Computed values

Au<sub>2</sub>ZnSiS<sub>4</sub> [I-4, tetragonal] by GW (G₀W₀@r2SCAN) → calculated direct band gap 1.603 eV
BaAu<sub>2</sub>O<sub>4</sub> [I4<sub>1</sub>/a, tetragonal] by GGA-PBEsol → calculated direct band gap 1.622 eV
KLiO [F-43m], on the lattice of LiAgO by HSE06 hybrid DFT → calculated direct band gap 5.641 eV
CuAu-ordered GaAlN2 [P-4m2], at 7.5 GPa by r2SCAN+D3(BJ) → calculated direct band gap 3.691 eV
Cs<sub>2</sub>Mg<sub>2</sub>Si<sub>2</sub>O<sub>7</sub> [P-31m, trigonal] by B1WC → calculated direct band gap 6.071 eV
MgHg<sub>4</sub>Te<sub>5</sub> [R3m, rhombohedral] by HISS → calculated direct band gap 0.621 eV, hole effective mass (harmonic mean over directions) 0.118 m_e
Ca<sub>2</sub>LaTaO<sub>6</sub> [R-3, rhombohedral], ε<sub>biax</sub> = +1.6% in the (0001) plane, all other strains zero by PBE0 → calculated direct band gap 6.026 eV
Ag<sub>3</sub>GaP<sub>2</sub>O<sub>8</sub> [C2/m, monoclinic] by MGGAC → calculated direct band gap 2.226 eV
NaLiZnTe2 [P3m1] by CAM-B3LYP → calculated direct band gap 4.282 eV
SrTa<sub>2</sub>S<sub>5</sub>O [Cm, monoclinic], +2% [001] uniaxial strain by r2SCAN50 → calculated direct band gap 4.448 eV
NaScSe<sub>2</sub> [P-3m1, trigonal] by DSH → calculated direct band gap 3.590 eV
PbCl<sub>4</sub> [C2/c, monoclinic], at p = 3 GPa by GW (G₀W₀@HSE06) → calculated direct band gap 3.638 eV